Relaxed structures from a DFT study of interstitial H near the interface of nitrided SiO2 on Si(110)

They can include metastable forms and reference structures, such as a clean host or a free molecule. Learned potentials proposed many of the starting structures, and made any amorphous part.

A periodic cell (H9N16O136Si310, charge +1), relaxed in HSE06:
471
Lattice="10.8886 11.5491 0 -10.8886 11.5491 0 -0.726 -0.4287 31.4864" pbc="T T T"
Si 1.338 7.776 0.547
Si 1.335 19.327 0.56
Si 2.542 5.647 0.699
Si 2.541 17.202 0.706
Si -2.914 5.517 0.95
Si -4.201 7.495 0.941
Si 6.687 7.494 0.942
Si -8.067 9.535 0.901
Si 2.831 9.534 0.879
Si -4.343 11.328 0.944
Si 6.548 11.332 0.938
Si -3.143 13.315 0.875
Si 7.747 13.32 0.878
Si 1.269 11.349 0.992
Si -9.623 11.353 1.006
Si -2.917 17.064 0.951
Si 1.088 3.86 1.098
Si -2.914 9.452 1.053
Si 7.973 9.452 1.052
Si -8.522 13.443 1.082
Si 2.359 13.446 1.082
Si 1.085 15.415 1.099
Si -4.377 15.249 1.175
Si 6.512 15.254 1.175
Si -0.095 7.618 2.612
Si -0.101 19.166 2.617
Si -1.562 1.779 2.705
Si 3.838 5.711 2.743
Si -1.563 13.325 2.7
Si 3.839 17.263 2.747
Si -1.525 5.718 2.825
Si -1.53 17.265 2.828
Si -0.279 3.752 2.939
Si -5.577 7.54 2.859
Si 5.309 7.539 2.857
Si -6.917 9.473 2.911
Si -1.514 9.496 2.915
Si 3.971 9.472 2.899
Si -5.664 11.428 2.885
Si -0.147 11.418 2.882
Si 5.222 11.429 2.876
Si 10.738 11.421 2.892
Si -0.283 15.3 2.939
Si -1.517 21.047 2.917
Si -7.087 13.323 2.954
Si 3.798 13.325 2.951
Si -5.778 15.288 2.992
Si 5.11 15.289 2.991
Si 2.495 5.671 4.688
Si 1.145 7.588 4.656
Si -2.906 13.356 4.676
Si 7.98 13.357 4.677
Si 2.493 17.22 4.69
Si 1.143 19.138 4.659
Si 1.155 3.726 4.794
Si -2.904 5.683 4.753
Si -4.267 7.579 4.795
Si 6.619 7.578 4.794
Si -8.372 9.49 4.758
Si -2.907 9.498 4.808
Si 2.517 9.491 4.75
Si 7.978 9.499 4.808
Si -9.729 11.421 4.83
Si -4.256 11.437 4.764
Si 1.16 11.421 4.824
Si 6.63 11.438 4.758
Si -4.268 15.293 4.783
Si 1.153 15.276 4.793
Si 6.619 15.295 4.783
Si -2.907 17.232 4.755
Si -8.392 13.343 4.872
Si 2.495 13.344 4.871
Si -1.565 1.811 6.635
Si 3.876 5.656 6.622
Si -0.205 7.586 6.62
Si -1.564 13.36 6.634
Si 3.875 17.206 6.624
Si -0.206 19.135 6.623
Si -0.204 3.734 6.699
Si -1.557 5.659 6.681
Si -5.653 7.58 6.686
Si 5.235 7.58 6.685
Si -7.006 9.506 6.678
Si -1.567 9.502 6.727
Si 3.882 9.506 6.672
Si -5.634 11.427 6.688
Si -0.216 11.425 6.716
Si 5.254 11.428 6.684
Si 10.671 11.426 6.72
Si -6.985 13.358 6.74
Si 3.903 13.359 6.739
Si -5.63 15.29 6.698
Si -0.204 15.283 6.7
Si 5.258 15.291 6.698
Si -1.558 17.208 6.683
Si -1.569 21.051 6.728
Si 1.167 3.73 8.602
Si -2.92 5.663 8.607
Si 2.519 5.658 8.554
Si -4.291 7.578 8.607
Si 1.159 7.583 8.556
Si 6.597 7.578 8.606
Si -8.372 9.509 8.593
Si -2.932 9.501 8.639
Si 2.516 9.509 8.589
Si 7.956 9.501 8.64
Si -9.728 11.435 8.623
Si -4.285 11.428 8.622
Si 1.161 11.435 8.62
Si 6.603 11.428 8.619
Si -8.361 13.355 8.646
Si -2.927 13.355 8.569
Si 2.527 13.356 8.645
Si 7.961 13.356 8.569
Si -4.279 15.287 8.611
Si 1.166 15.28 8.603
Si 6.609 15.288 8.611
Si -2.92 17.211 8.608
Si 2.518 17.208 8.556
Si 1.158 19.133 8.558
Si -1.56 1.806 10.493
Si -0.198 3.73 10.509
Si -1.556 5.661 10.53
Si 3.872 5.659 10.483
Si -5.659 7.583 10.515
Si -0.196 7.586 10.502
Si 5.23 7.583 10.513
Si -7.016 9.507 10.517
Si 3.872 9.507 10.513
Si -11.091 11.431 10.536
Si -0.202 11.431 10.533
Si 5.237 11.427 10.55
Si -1.559 13.354 10.494
Si -5.652 15.285 10.514
Si -0.199 15.28 10.511
Si 5.235 15.286 10.514
Si -1.556 17.21 10.531
Si 3.871 17.209 10.486
Si -0.197 19.136 10.504
Si -1.562 9.507 10.553
Si -5.651 11.426 10.553
Si -7.003 13.355 10.566
Si 3.885 13.355 10.565
Si -1.562 21.056 10.554
Si 1.161 3.724 12.424
Si -2.935 5.668 12.447
Si 2.513 5.662 12.403
Si -4.291 7.592 12.426
Si 1.154 7.589 12.437
Si 6.599 7.593 12.424
Si -8.367 9.514 12.443
Si 2.521 9.513 12.439
Si -2.935 13.347 12.406
Si 7.952 13.348 12.405
Si -4.281 15.276 12.414
Si 1.16 15.274 12.426
Si 6.605 15.277 12.415
Si -2.935 17.216 12.449
Si 2.512 17.212 12.407
Si 1.154 19.139 12.44
Si -2.925 9.508 12.479
Si 7.964 9.509 12.482
Si -9.73 11.433 12.455
Si -4.288 11.43 12.483
Si 1.159 11.432 12.453
Si 6.601 11.431 12.479
Si -8.362 13.345 12.49
Si 2.525 13.346 12.488
Si -1.603 1.78 14.335
Si -0.272 3.719 14.281
Si 3.918 5.661 14.288
Si -5.634 7.608 14.347
Si 5.255 7.608 14.343
Si -6.979 9.541 14.348
Si 3.909 9.54 14.344
Si -1.604 13.329 14.336
Si -5.664 15.262 14.305
Si -0.273 15.268 14.284
Si 5.22 15.264 14.306
Si 3.913 17.213 14.294
Si -1.58 5.665 14.377
Si -0.213 7.592 14.369
Si -1.564 9.518 14.409
Si -11.106 11.433 14.36
Si -0.219 11.432 14.357
Si -7.005 13.328 14.429
Si 3.88 13.33 14.428
Si -1.581 17.214 14.38
Si -0.214 19.141 14.373
Si -1.563 21.067 14.412
Si -5.597 11.43 14.459
Si 5.288 11.431 14.453
Si 1.114 3.734 16.134
Si 2.49 5.626 16.128
Si 1.107 15.287 16.142
Si 2.485 17.179 16.137
Si -4.208 7.635 16.223
Si 1.268 7.611 16.199
Si 6.681 7.632 16.22
Si -8.35 9.573 16.242
Si 2.533 9.574 16.234
Si -4.305 15.244 16.193
Si 6.582 15.248 16.192
Si 1.264 19.166 16.206
Si -2.979 5.647 16.286
Si -9.811 11.421 16.317
Si 1.069 11.419 16.319
Si -2.945 13.341 16.276
Si 7.941 13.344 16.272
Si -8.471 13.363 16.295
Si 2.407 13.362 16.289
Si -2.979 17.193 16.289
Si -2.819 9.522 16.411
Si 8.067 9.52 16.415
Si -4.28 11.386 16.465
Si 6.61 11.387 16.454
Si 3.917 5.638 17.942
Si 3.914 17.195 17.95
Si -5.681 7.571 17.993
Si 5.203 7.569 17.985
Si -0.171 3.782 18.056
Si -1.461 5.712 18.061
Si -0.004 7.512 18.129
Si -5.671 15.263 18.072
Si -0.176 15.33 18.068
Si 5.208 15.265 18.067
Si -1.463 17.264 18.069
Si -0.008 19.065 18.139
Si -1.571 1.881 18.163
Si -7.105 9.391 18.224
Si 3.778 9.388 18.213
Si -7.153 13.333 18.227
Si 3.734 13.332 18.212
Si -1.576 13.427 18.174
Si -0.262 -0.054 18.295
Si -5.814 11.454 18.335
Si -0.266 11.493 18.304
Si 5.073 11.451 18.316
Si -1.411 9.389 18.367
Si -1.414 20.948 18.372
O 0.912 3.975 19.298
O 0.912 15.522 19.307
O 6.288 15.54 19.318
O -4.579 15.566 19.303
H -2.431 1.947 19.379
O 3.188 5.823 19.409
O -8.142 8.911 19.432
O 2.746 8.91 19.425
H -2.44 13.493 19.385
O 3.191 17.38 19.419
O -4.984 7.474 19.476
O 5.901 7.49 19.471
O -10.199 11.804 19.602
O 0.704 11.807 19.6
O -1.829 5.932 19.681
N 0.641 7.099 19.747
O -2.269 9.037 19.737
O -1.832 17.504 19.688
N 0.642 18.652 19.755
O -2.27 20.643 19.768
O -5.282 11.953 19.867
O 5.618 11.956 19.854
N -7.746 12.967 19.886
N 3.152 12.973 19.883
Si 1.844 8.077 20.505
Si 1.847 19.629 20.515
Si -9.244 12.607 20.619
Si 1.651 12.609 20.62
Si -0.619 6.347 20.715
Si -0.616 17.902 20.722
Si -6.291 12.84 20.827
Si 4.608 12.843 20.798
Si 1.027 3.919 20.916
Si 1.027 15.473 20.925
Si -4.912 15.588 20.894
Si 5.955 15.6 20.902
Si 3.426 5.681 21.003
Si 5.885 7.137 21.036
Si -4.997 7.151 21.049
Si 3.422 17.245 21.016
O -5.956 14.396 21.106
O 4.937 14.383 21.161
O 0.882 2.347 21.275
N -5.724 5.557 21.322
Si -2.36 8.47 21.258
O 0.9 13.898 21.285
N -5.722 17.1 21.31
Si -2.374 20.004 21.251
O 2.486 4.435 21.435
O 1.108 9.244 21.368
O 2.489 15.989 21.441
O 1.095 20.795 21.366
O -3.484 7.337 21.505
O -3.489 18.871 21.494
N -0.242 4.891 21.591
N -0.243 16.449 21.595
O -3.595 3.572 21.713
N 2.816 7.168 21.662
O -1.073 7.574 21.683
O -3.581 15.12 21.702
N 2.811 18.725 21.679
O -1.077 19.14 21.686
O -5.764 8.306 21.892
O 5.139 8.299 21.899
O -8.904 11.668 21.878
O 2.028 11.665 21.868
O 8.196 9.745 22.2
O -2.601 9.779 22.151
O -6.235 12.213 22.309
O 4.731 12.182 22.292
O -2.654 12.472 22.32
O 8.126 12.444 22.369
Si -9.196 10.226 22.492
Si 1.708 10.226 22.49
Si -3.106 2.468 22.793
Si -7.104 8.133 22.778
Si 3.781 8.117 22.757
Si -3.101 13.985 22.784
O 3.076 9.544 23.034
O -7.845 9.541 23.054
Si -2.851 11.037 23.108
Si 8.104 11.017 23.126
Si -0.888 4.515 23.152
Si -0.902 16.07 23.158
O -1.715 3.086 23.332
O -1.735 14.67 23.351
O -1.941 5.632 23.647
O -10.279 10.429 23.647
O -1.925 17.224 23.649
O 0.669 10.437 23.67
O -4.356 11.053 23.714
Si -5.385 12.309 23.684
Si 5.421 12.45 23.699
O -4.421 13.658 23.727
O 6.464 13.693 23.771
O 6.514 11.083 23.876
O 0.454 4.47 24.064
O 0.451 16.029 24.059
O -6.675 7.579 24.242
O 4.205 7.566 24.226
O -1.832 10.861 24.341
O 9.038 10.838 24.395
O -4.159 6.833 24.525
O -4.152 18.427 24.533
H 6.3 10.525 24.657
Si -0.341 10.616 24.886
O -6.471 12.212 24.89
O 4.368 12.271 24.893
Si -0.318 22.153 24.92
Si -2.746 6.158 24.956
Si -2.744 17.722 24.956
Si -5.579 6.99 25.284
Si 5.301 6.988 25.27
Si 0.915 5.173 25.438
O 0.782 6.805 25.405
Si 0.904 16.712 25.442
O 0.779 18.347 25.424
O 0.048 0.393 25.743
O -6.112 5.54 25.697
O 4.805 5.546 25.724
O -1.845 7.297 25.654
O 0.057 11.941 25.733
O -1.852 18.861 25.674
O 2.387 4.63 25.835
O -0.202 9.293 25.815
O 2.371 16.157 25.845
O -0.194 20.834 25.837
H -3.018 5.039 25.867
H -3.035 16.6 25.855
Si -0.375 7.718 26.143
O 5.169 10.252 26.216
Si -0.373 19.254 26.166
O -5.889 10.135 26.327
Si -6.744 11.479 26.309
Si 4.144 11.5 26.322
O -0.239 4.736 26.486
O -0.255 16.276 26.483
Si 3.812 4.692 26.637
Si 3.801 16.248 26.634
O -5.352 7.744 26.709
O 5.49 7.817 26.663
O 2.681 10.937 26.72
O -8.265 11.034 26.713
O -6.24 14.868 26.852
O 4.646 14.871 26.852
Si -0.421 0.786 27.244
Si -0.429 12.328 27.225
Si 5.651 9.226 27.411
O -1.903 11.668 27.381
O 8.987 11.673 27.38
O -0.461 2.363 27.488
Si -5.263 9.174 27.45
O -6.19 12.393 27.505
O 4.677 12.41 27.513
O -0.45 13.903 27.497
O -0.29 7.469 27.738
O -3.738 9.653 27.682
O 7.183 9.653 27.665
O -0.292 19.014 27.76
Si -0.193 3.909 27.856
Si -0.203 15.454 27.857
O 3.542 5.336 28.1
Si -6.042 13.865 28.112
Si 4.837 13.888 28.125
O 3.537 16.884 28.099
Si -8.976 10.715 28.151
Si 1.907 10.692 28.155
O -10.254 11.687 28.285
O 0.647 11.677 28.251
O -9.408 9.181 28.412
O 1.492 9.162 28.425
Si -2.677 10.649 28.37
Si 8.229 10.657 28.382
O 1.263 4.126 28.495
O 1.247 15.697 28.502
O 4.781 9.3 28.788
O -1.287 4.522 28.872
O -6.087 9.198 28.871
O -1.305 16.065 28.866
Si 0.668 7.861 28.975
O -1.538 9.727 29.043
O -4.682 13.833 28.983
O 6.198 13.832 28.985
Si 0.679 19.428 28.984
Si 2.298 5.195 29.139
O -7.242 14.275 29.093
O 3.634 14.289 29.097
Si 2.293 16.758 29.142
O -1.529 21.284 29.054
O 1.712 6.679 29.256
O -7.917 11.032 29.346
O 1.728 18.25 29.261
O 2.947 11.057 29.353
O -3.436 11.549 29.47
O 7.443 11.553 29.462
O -2.295 2.392 29.807
O -2.289 13.935 29.827
Si 3.996 10.018 30.047
Si -3.634 13.072 29.989
Si 7.253 13.078 29.993
Si -6.889 9.983 30.061
Si -1.762 3.844 30.259
Si -1.765 15.394 30.261
N -0.118 8.015 30.512
H -8.158 12.527 30.533
H 2.706 12.549 30.522
N -0.109 19.573 30.522
Si -1.214 9.34 30.572
Si -7.448 14.658 30.648
Si -1.21 20.892 30.586
N 2.639 4.645 30.724
Si 3.434 14.671 30.657
N 2.636 16.206 30.727
O -2.82 4.8 31.015
O 3.133 9.058 31.032
O -5.901 10.847 30.994
O 5.003 10.858 30.973
O -2.823 16.352 31.016
O -7.777 9.051 31.054
O -0.504 3.53 31.194
H -5.796 7.108 31.217
H 5.095 7.111 31.215
N -8.245 13.28 31.207
N 2.642 13.29 31.211
O -0.498 15.101 31.191
O -2.606 8.95 31.263
O -0.545 10.654 31.255
O -6.004 14.915 31.299
O 4.883 14.921 31.298
O -2.609 20.498 31.259
O -0.554 22.209 31.272

A periodic cell (H9N16O136Si310, net moment 1 μB), relaxed in HSE06:
471
Lattice="10.8886 11.5491 0 -10.8886 11.5491 0 -0.726 -0.4287 31.4864" pbc="T T T"
Si 1.332 7.778 0.548
Si 1.332 19.326 0.549
Si 2.539 5.65 0.696
Si 2.54 17.199 0.697
Si -2.922 5.515 0.948
Si -4.207 7.494 0.942
Si 6.681 7.494 0.943
Si -8.073 9.535 0.896
Si 2.815 9.536 0.895
Si -4.346 11.328 0.941
Si 6.541 11.328 0.94
Si -3.149 13.317 0.876
Si 7.74 13.316 0.877
Si -2.922 17.064 0.949
Si -9.631 11.352 0.997
Si 1.257 11.352 0.998
Si 1.083 3.865 1.095
Si -2.918 9.45 1.052
Si 7.969 9.45 1.053
Si -8.531 13.444 1.075
Si 2.356 13.444 1.077
Si 1.083 15.415 1.096
Si -4.383 15.249 1.175
Si 6.505 15.249 1.175
Si -0.102 7.617 2.612
Si -0.103 19.167 2.612
Si -1.569 1.779 2.702
Si 3.833 5.714 2.742
Si -1.57 13.328 2.701
Si 3.834 17.263 2.743
Si -1.533 5.717 2.825
Si -1.533 17.266 2.825
Si -0.284 3.752 2.937
Si -5.583 7.541 2.859
Si 5.304 7.54 2.859
Si -6.922 9.475 2.908
Si -1.52 9.496 2.917
Si 3.965 9.475 2.908
Si -5.668 11.428 2.882
Si -0.155 11.421 2.888
Si 5.22 11.428 2.882
Si 10.734 11.421 2.887
Si -7.093 13.324 2.948
Si 3.795 13.324 2.949
Si -0.284 15.301 2.937
Si -1.52 21.046 2.917
Si -5.783 15.29 2.991
Si 5.106 15.29 2.991
Si 2.491 5.672 4.688
Si 1.139 7.589 4.655
Si -2.91 13.358 4.676
Si 7.978 13.358 4.677
Si 2.491 17.222 4.687
Si 1.14 19.139 4.656
Si 1.151 3.728 4.792
Si -2.909 5.684 4.753
Si -4.271 7.58 4.794
Si 6.617 7.58 4.794
Si -8.376 9.491 4.756
Si -2.912 9.5 4.809
Si 2.512 9.491 4.756
Si 7.977 9.5 4.809
Si -9.732 11.423 4.826
Si -4.26 11.439 4.762
Si 1.156 11.423 4.826
Si 6.628 11.439 4.762
Si -4.273 15.295 4.782
Si 1.151 15.277 4.792
Si 6.616 15.295 4.783
Si -2.909 17.233 4.753
Si -8.395 13.345 4.869
Si 2.493 13.345 4.869
Si -1.567 1.812 6.635
Si 3.872 5.658 6.622
Si -0.208 7.587 6.621
Si -1.568 13.362 6.634
Si 3.872 17.207 6.622
Si -0.208 19.136 6.621
Si -0.205 3.736 6.699
Si -1.56 5.66 6.681
Si -5.656 7.582 6.686
Si 5.233 7.582 6.686
Si -7.009 9.508 6.676
Si -1.57 9.504 6.727
Si 3.88 9.508 6.676
Si -5.636 11.429 6.687
Si -0.219 11.427 6.718
Si 5.252 11.429 6.687
Si 10.67 11.427 6.718
Si -6.988 13.361 6.738
Si 3.901 13.361 6.738
Si -5.633 15.293 6.698
Si -0.206 15.285 6.699
Si 5.256 15.293 6.698
Si -1.56 17.209 6.681
Si -1.57 21.053 6.727
Si 1.165 3.732 8.602
Si -2.921 5.664 8.608
Si 2.518 5.66 8.555
Si -4.293 7.58 8.606
Si 1.157 7.585 8.556
Si 6.596 7.58 8.606
Si -8.373 9.511 8.592
Si -2.933 9.503 8.639
Si 2.515 9.511 8.592
Si 7.955 9.503 8.639
Si -9.729 11.437 8.621
Si -4.287 11.43 8.622
Si 1.16 11.437 8.621
Si 6.601 11.43 8.621
Si -8.362 13.357 8.646
Si -2.928 13.358 8.57
Si 2.527 13.357 8.646
Si 7.96 13.358 8.57
Si -4.281 15.29 8.61
Si 1.165 15.281 8.602
Si 6.608 15.29 8.61
Si -2.921 17.213 8.608
Si 2.518 17.209 8.555
Si 1.157 19.134 8.557
Si -1.559 1.807 10.494
Si -0.198 3.732 10.511
Si -1.556 5.663 10.53
Si 3.871 5.661 10.484
Si -5.659 7.585 10.515
Si -0.196 7.588 10.503
Si 5.23 7.585 10.514
Si -7.016 9.509 10.516
Si 3.872 9.509 10.516
Si -11.09 11.433 10.534
Si -0.202 11.433 10.534
Si -1.56 13.356 10.494
Si -5.652 15.287 10.514
Si -0.198 15.281 10.51
Si 5.236 15.287 10.514
Si -1.556 17.212 10.53
Si 3.871 17.21 10.484
Si -0.196 19.137 10.503
Si -1.562 9.509 10.553
Si -5.651 11.428 10.553
Si 5.238 11.429 10.553
Si -7.004 13.357 10.565
Si 3.885 13.357 10.565
Si -1.562 21.058 10.553
Si 1.161 3.726 12.425
Si -2.933 5.669 12.448
Si 2.514 5.664 12.406
Si -4.289 7.594 12.425
Si 1.155 7.591 12.439
Si 6.599 7.594 12.425
Si -8.365 9.516 12.443
Si 2.523 9.516 12.443
Si -2.934 13.349 12.406
Si 7.955 13.349 12.406
Si -4.281 15.278 12.415
Si 1.161 15.275 12.425
Si 6.607 15.278 12.414
Si -2.934 17.218 12.448
Si 2.514 17.213 12.406
Si 1.155 19.14 12.439
Si -2.924 9.51 12.48
Si 7.965 9.51 12.48
Si -9.729 11.435 12.454
Si -4.287 11.432 12.483
Si 1.16 11.435 12.453
Si 6.602 11.432 12.482
Si -8.361 13.347 12.49
Si 2.527 13.347 12.49
Si -1.602 1.781 14.336
Si -0.27 3.72 14.284
Si 3.918 5.663 14.291
Si -5.632 7.609 14.345
Si 5.257 7.609 14.345
Si -6.977 9.543 14.348
Si 3.912 9.542 14.347
Si -1.602 13.33 14.336
Si -5.663 15.264 14.306
Si -0.271 15.269 14.283
Si 5.225 15.264 14.305
Si 3.918 17.212 14.291
Si -1.579 5.666 14.379
Si -0.211 7.593 14.372
Si -1.562 9.52 14.409
Si -11.104 11.434 14.359
Si -0.216 11.434 14.358
Si -7.005 13.33 14.431
Si 3.883 13.33 14.43
Si -1.579 17.216 14.379
Si -0.211 19.142 14.372
Si -1.562 21.069 14.409
Si -5.596 11.432 14.46
Si 5.293 11.432 14.459
Si 1.115 3.735 16.137
Si 2.493 5.627 16.133
Si 1.115 15.284 16.137
Si 2.492 17.176 16.133
Si -4.205 7.636 16.22
Si 1.272 7.614 16.201
Si 6.684 7.636 16.22
Si -8.348 9.575 16.241
Si 2.541 9.574 16.24
Si -4.304 15.247 16.193
Si 6.584 15.247 16.192
Si 1.272 19.163 16.201
Si -2.976 5.647 16.287
Si -9.812 11.421 16.318
Si 1.076 11.42 16.317
Si -2.945 13.344 16.274
Si 7.944 13.344 16.274
Si -8.471 13.362 16.297
Si 2.417 13.362 16.295
Si -2.976 17.196 16.287
Si -2.817 9.522 16.41
Si 8.072 9.522 16.411
Si -4.278 11.387 16.465
Si 6.611 11.387 16.464
Si 3.922 5.642 17.947
Si 3.921 17.191 17.946
Si -5.678 7.57 17.991
Si 5.211 7.57 17.991
Si -0.169 3.781 18.062
Si -1.454 5.715 18.062
Si 0.005 7.513 18.134
Si -5.67 15.264 18.075
Si -0.169 15.331 18.061
Si 5.218 15.264 18.072
Si -1.455 17.264 18.062
Si 0.005 19.062 18.134
Si -1.571 1.881 18.168
Si -7.103 9.39 18.224
Si 3.785 9.39 18.224
Si -7.152 13.334 18.23
Si 3.736 13.334 18.227
Si -1.571 13.43 18.168
Si -0.265 -0.055 18.299
Si -5.814 11.455 18.336
Si -0.265 11.494 18.297
Si 5.074 11.454 18.334
Si -1.407 9.389 18.365
Si -1.406 20.939 18.366
O 0.919 3.979 19.298
O 0.919 15.528 19.297
O -4.574 15.563 19.301
O 6.313 15.564 19.298
H -2.436 1.947 19.378
O 3.198 5.829 19.413
O -8.142 8.912 19.428
O 2.747 8.912 19.427
H -2.436 13.496 19.378
O 3.198 17.378 19.413
O -4.973 7.477 19.468
O 5.917 7.476 19.467
O -10.189 11.809 19.592
O 0.699 11.809 19.59
O -1.822 5.941 19.678
N 0.651 7.101 19.747
O -2.266 9.044 19.733
O -1.822 17.49 19.678
N 0.651 18.65 19.747
O -2.266 20.593 19.734
O -5.279 11.954 19.866
O 5.609 11.954 19.863
N -7.742 12.966 19.886
N 3.146 12.967 19.883
Si 1.852 8.079 20.517
Si 1.852 19.628 20.517
Si -9.243 12.608 20.621
Si 1.646 12.608 20.619
Si -0.611 6.351 20.716
Si -0.611 17.899 20.716
Si -6.288 12.842 20.828
Si 4.599 12.842 20.825
Si 1.033 3.926 20.919
Si 1.033 15.474 20.918
Si -4.906 15.592 20.894
Si 5.982 15.592 20.891
Si 3.437 5.69 21.011
Si -4.985 7.142 21.041
Si 5.904 7.142 21.04
Si 3.437 17.238 21.01
O -5.953 14.399 21.102
O 4.937 14.397 21.101
O 0.891 2.353 21.272
N -5.71 5.553 21.308
Si -2.355 8.473 21.254
O 0.891 13.902 21.271
N -5.71 17.103 21.309
Si -2.355 20.022 21.255
O 2.494 4.44 21.432
O 1.106 9.242 21.372
O 2.495 15.988 21.431
O 1.106 20.791 21.373
O -3.472 7.331 21.493
O -3.472 18.881 21.494
N -0.236 4.899 21.589
N -0.236 16.447 21.588
O -3.573 3.567 21.691
N 2.825 7.173 21.67
O -1.064 7.584 21.675
O -3.575 15.114 21.697
N 2.825 18.722 21.67
O -1.063 19.133 21.676
O -5.746 8.299 21.885
O 5.142 8.301 21.882
O -8.903 11.666 21.875
O 1.986 11.667 21.872
O -2.606 9.778 22.148
O 8.285 9.778 22.149
O -6.229 12.218 22.309
O 4.656 12.214 22.305
O -2.651 12.469 22.319
O 8.238 12.47 22.316
Si -9.184 10.224 22.5
Si 1.705 10.225 22.498
Si -3.094 2.436 22.776
Si -7.088 8.131 22.767
Si 3.801 8.133 22.766
Si -3.093 13.985 22.782
O -7.812 9.548 23.028
O 3.076 9.549 23.028
Si -2.848 11.035 23.109
Si 8.041 11.037 23.108
Si -0.896 4.522 23.152
Si -0.894 16.071 23.152
O -1.728 3.119 23.342
O -1.726 14.667 23.344
O -1.92 5.672 23.641
O -1.918 17.22 23.641
O -10.218 10.414 23.691
O 0.672 10.418 23.689
O -4.354 11.054 23.716
O 6.535 11.056 23.713
Si -5.38 12.312 23.684
Si 5.506 12.312 23.679
O -4.414 13.659 23.727
O 6.469 13.66 23.714
O 0.455 4.482 24.056
O 0.457 16.032 24.056
O -6.671 7.578 24.234
O 4.22 7.58 24.233
O -1.83 10.855 24.341
O 9.058 10.861 24.34
O -4.156 6.846 24.524
O -4.156 18.389 24.525
Si -0.342 10.61 24.898
O -6.468 12.219 24.89
O 4.421 12.219 24.887
Si -0.344 22.158 24.899
Si -2.744 6.163 24.95
Si -2.746 17.703 24.951
Si -5.577 6.991 25.28
Si 5.312 6.991 25.279
Si 0.905 5.169 25.439
O 0.775 6.802 25.421
Si 0.905 16.72 25.438
O 0.773 18.353 25.42
O -6.107 5.543 25.701
O 4.779 5.544 25.698
O -1.855 7.292 25.681
O 0.04 11.935 25.749
O -1.859 18.831 25.689
O 0.042 0.383 25.752
O 2.371 4.616 25.847
H -3.023 5.031 25.841
O -0.216 9.29 25.832
O 2.372 16.169 25.846
H -3.025 16.565 25.835
O -0.226 20.837 25.832
Si -0.382 7.714 26.157
Si -0.386 19.26 26.158
H -3.248 2.634 26.337
O -5.89 10.141 26.326
O 4.997 10.141 26.324
Si -6.746 11.485 26.308
Si 4.142 11.486 26.306
O -0.252 4.722 26.48
O -0.252 16.274 26.48
Si 3.805 4.696 26.63
Si 3.804 16.247 26.631
O -5.358 7.749 26.706
O 5.531 7.75 26.705
O -8.265 11.041 26.717
O 2.623 11.043 26.715
O -6.24 14.875 26.853
O 4.644 14.874 26.856
Si -0.432 0.775 27.246
Si -0.437 12.327 27.242
Si -5.269 9.176 27.447
Si 5.619 9.177 27.445
O -1.918 11.677 27.395
O 8.975 11.675 27.399
O -0.448 2.353 27.509
O -6.189 12.398 27.505
O 4.699 12.397 27.503
O -0.459 13.905 27.503
O -3.745 9.655 27.688
O 7.142 9.656 27.687
O -0.286 7.465 27.753
O -0.288 19.013 27.755
Si -0.201 3.905 27.854
Si -0.205 15.455 27.853
O 3.538 5.337 28.097
Si -8.982 10.715 28.149
Si 1.904 10.719 28.147
Si -6.047 13.87 28.109
Si 4.838 13.869 28.111
O 3.536 16.885 28.098
O -10.265 11.674 28.293
O 0.622 11.679 28.289
O -9.397 9.176 28.413
O 1.489 9.18 28.412
Si 8.202 10.65 28.378
Si -2.686 10.651 28.377
O 1.246 4.15 28.505
O 1.244 15.696 28.503
O -1.305 4.516 28.865
O -6.093 9.201 28.87
O 4.794 9.203 28.868
O -1.306 16.067 28.865
Si 0.681 7.878 28.974
O -1.549 9.728 29.049
O -4.689 13.837 28.988
O 6.191 13.834 28.997
Si 0.68 19.425 28.976
O -1.551 21.273 29.05
Si 2.295 5.21 29.136
O -7.248 14.277 29.09
O 3.636 14.275 29.091
Si 2.292 16.755 29.136
O 1.729 6.701 29.267
O -7.924 11.036 29.348
O 2.963 11.038 29.346
O 1.726 18.246 29.269
O -3.447 11.548 29.481
O 7.441 11.546 29.482
O -2.299 2.387 29.826
O -2.295 13.936 29.828
Si -3.641 13.074 29.989
Si 7.246 13.072 29.992
Si -6.895 9.986 30.058
Si 3.992 9.988 30.056
Si -1.771 3.845 30.256
Si -1.77 15.396 30.257
N -0.111 8.026 30.514
H -8.17 12.533 30.524
H 2.716 12.531 30.526
N -0.111 19.574 30.516
Si -1.218 9.341 30.575
Si -7.456 14.662 30.644
Si 3.43 14.66 30.645
Si -1.218 20.888 30.576
N 2.636 4.652 30.723
N 2.634 16.198 30.723
O -2.828 4.803 31.014
O -5.907 10.848 30.994
O 4.981 10.849 30.993
O -2.828 16.353 31.015
O -7.778 9.053 31.055
O 3.109 9.055 31.054
O -0.509 3.548 31.193
H -5.802 7.109 31.219
H 5.086 7.11 31.219
N -8.254 13.284 31.202
N 2.633 13.282 31.204
O -0.507 15.102 31.193
O -2.605 8.937 31.269
O -0.562 10.657 31.266
O -6.013 14.914 31.301
O 4.872 14.914 31.303
O -2.606 20.485 31.27
O -0.562 22.206 31.266
